Task: estimate the rev-vdW-DF2 result for CHCHCCH* → C2H2* + CHC* on Al-terminated NiAl(100) (remark: not checked against measurements).
Answer: reaction energy (each species adsorbed separately) 0.16 eV

Task: estimate the rev-vdW-DF2 result for *CH3CCH + *O → *CH2CCH + *OH on Ir(100) (remark: not checked against measurements).
Answer: reaction energy (each species adsorbed separately) -0.18 eV

Q: What does rev-vdW-DF2 give for the surface reaction HCOOH(ads) → CHOH(ads) + O(ads) on Rh(111) precovered with 1.9 ethylcyclopentadienyl groups per nm² (1.57 nm² cell) (remark: not checked against measurements)?
A: The reaction energy (each species adsorbed separately) is 0.21 eV.